Computed values

the gas-phase dissociation GeCl2(OEt)⁺ → GeCl(OEt)⁺ + Cl by ωB97M-V//ωB97X-D3(BJ) (remark: not checked against measurements) -> energy change on dissociation at 0 K 3.44 eV
F loss from SbFCl⁺ to give SbCl⁺ in the gas phase by ωB97M-V//ωB97X-D3(BJ) (remark: not checked against measurements) -> energy change on dissociation at 0 K 4.24 eV
gas-phase dissociation SiH3CH2SiH2Me⁺ → CH3SiH2CH2SiH2 + H⁺, parent molecule: 1,3-disilabutane by ωB97M-V//ωB97X-D3(BJ) (remark: not checked against measurements) -> energy change on dissociation at 0 K 7.75 eV
gas-phase dissociation TeMe⁻ → Te⁻ + CH3 by ωB97M-V//ωB97X-D3(BJ) (remark: not checked against measurements) -> energy change on dissociation at 0 K 1.98 eV
gas-phase dissociation SnMe3(NCO)⁺ → SnMe2(NCO) + CH3⁺ by ωB97M-V//ωB97X-D3(BJ) (remark: not checked against measurements) -> energy change on dissociation at 0 K 3.51 eV
the gas-phase dissociation SnMe3(NEt2)⁺ → SnMe3⁺ + NEt2 by ωB97M-V//ωB97X-D3(BJ) (remark: not checked against measurements) -> energy change on dissociation at 0 K 2.11 eV
the gas-phase dissociation GaOBr⁺ → GaBr + O⁺ by ωB97M-V//ωB97X-D3(BJ) (remark: not checked against measurements) -> energy change on dissociation at 0 K 6.92 eV
gas-phase dissociation WCl5(NHMe2)⁺ → WCl4(NHMe2)⁺ + Cl by ωB97M-V//ωB97X-D3(BJ) (remark: not checked against measurements; far from the other functionals) -> energy change on dissociation at 0 K 1.93 eV
Cl loss from SeHCl⁺ to give SeH⁺ in the gas phase by ωB97M-V//ωB97X-D3(BJ) (remark: not checked against measurements) -> energy change on dissociation at 0 K 2.83 eV
gas-phase dissociation TiEt⁺ (rearranged) → Ti⁺ + C2H5 by ωB97M-V//ωB97X-D3(BJ) (remark: not checked against measurements; unsure, as CCSD(T) disagrees) -> energy change on dissociation at 0 K 2.55 eV
the gas-phase dissociation ReOF5⁺ → ReF5 + O⁺ by ωB97M-V//ωB97X-D3(BJ) (remark: not checked against measurements) -> energy change on dissociation at 0 K 5.48 eV
gas-phase dissociation ZnEt(NMe2)⁻ → Zn(NMe2)⁻ + C2H5 by ωB97M-V//ωB97X-D3(BJ) (remark: not checked against measurements; the ion is at best metastable) -> energy change on dissociation at 0 K 1.27 eV
the gas-phase dissociation C4H2⁻ → CHCC⁻ + CH, parent molecule: butadiyne by ωB97M-V//ωB97X-D3(BJ) (remark: not checked against measurements; a ground state's spin is unsure; the ion is at best metastable) -> energy change on dissociation at 0 K 6.43 eV
gas-phase dissociation AlMe2(NSi2H6)⁻ → AlMe2 + NSi2H6⁻ by ωB97M-V//ωB97X-D3(BJ) (remark: not checked against measurements) -> energy change on dissociation at 0 K 2.19 eV
the gas-phase dissociation AlH2(NHMe)⁻ → AlH(NHMe) + H⁻ by ωB97M-V//ωB97X-D3(BJ) (remark: not checked against measurements; the ion is at best metastable) -> energy change on dissociation at 0 K 2.72 eV
gas-phase dissociation ZnH(SMe)⁺ → Zn(SMe) + H⁺ by ωB97M-V//ωB97X-D3(BJ) (remark: not checked against measurements) -> energy change on dissociation at 0 K 8.05 eV
the gas-phase dissociation HfClBr2⁺ → HfBr2 + Cl⁺ by ωB97M-V//ωB97X-D3(BJ) (remark: not checked against measurements; spin-contaminated) -> energy change on dissociation at 0 K 10.37 eV
Cl loss from AlCl(SH)⁺ to give Al(SH)⁺ in the gas phase by ωB97M-V//ωB97X-D3(BJ) (remark: not checked against measurements) -> energy change on dissociation at 0 K 4.36 eV
gas-phase dissociation TaF5(OMe2)⁺ (in loosely held pieces) → TaF4(OMe2)⁺ + F by ωB97M-V//ωB97X-D3(BJ) (remark: not checked against measurements) -> energy change on dissociation at 0 K 2.02 eV
gas-phase dissociation Ti(NEt2)⁻ → Ti⁻ + NEt2 by ωB97M-V//ωB97X-D3(BJ) (remark: not checked against measurements; unsure, as CCSD(T) disagrees) -> energy change on dissociation at 0 K 3.34 eV
the gas-phase dissociation SnClI3⁺ → SnClI2 + I⁺ by ωB97M-V//ωB97X-D3(BJ) (remark: not checked against measurements) -> energy change on dissociation at 0 K 3.16 eV
gas-phase reaction SiF2(OH)⁻ → SiF2 + OH⁻ by ωB97M-V//ωB97X-D3(BJ) (remark: not checked against measurements) -> energy change on dissociation at 0 K 3.66 eV
gas-phase dissociation GeMeCl2⁺ → GeMeCl⁺ + Cl by ωB97M-V//ωB97X-D3(BJ) (remark: not checked against measurements) -> energy change on dissociation at 0 K 3.70 eV
gas-phase reaction SiHFCl2⁻ → SiFCl2⁻ + H by ωB97M-V//ωB97X-D3(BJ) (remark: not checked against measurements) -> energy change on dissociation at 0 K 1.36 eV
dissociation of gaseous TeO2⁺ into TeO and O⁺ by ωB97M-V//ωB97X-D3(BJ) (remark: not checked against measurements) -> energy change on dissociation at 0 K 6.65 eV
gas-phase dissociation Si(OMe)3(O2CH)⁺ → Si(OMe)2(O2CH)⁺ + OCH3 by ωB97M-V//ωB97X-D3(BJ) (remark: not checked against measurements) -> energy change on dissociation at 0 K 1.25 eV
gas-phase dissociation Ru(acac)(CO)⁺ → Ru(CO)⁺ + acac, acac: acetylacetonato by ωB97M-V//ωB97X-D3(BJ) (remark: not checked against measurements) -> energy change on dissociation at 0 K 4.10 eV
gas-phase dissociation ZnCl2(thf)⁺ → ZnCl2 + THF⁺, thf: tetrahydrofuran by ωB97M-V//ωB97X-D3(BJ) (remark: not checked against measurements) -> energy change on dissociation at 0 K 0.20 eV
dissociation of gaseous HfOBr⁺ into HfBr and O⁺ by ωB97M-V//ωB97X-D3(BJ) (remark: not checked against measurements) -> energy change on dissociation at 0 K 13.58 eV
the gas-phase dissociation Si(iPr)F3⁺ → Si(iPr)F2⁺ + F by ωB97M-V//ωB97X-D3(BJ) (remark: not checked against measurements) -> energy change on dissociation at 0 K 4.07 eV
gas-phase dissociation SiMe3(acac)⁻ → SiMe2(acac) + CH3⁻, acac: acetylacetonato by ωB97M-V//ωB97X-D3(BJ) (remark: not checked against measurements) -> energy change on dissociation at 0 K 2.09 eV
gas-phase dissociation GaCl(NEtMe)⁻ → GaCl⁻ + NEtMe by ωB97M-V//ωB97X-D3(BJ) (remark: not checked against measurements) -> energy change on dissociation at 0 K 2.96 eV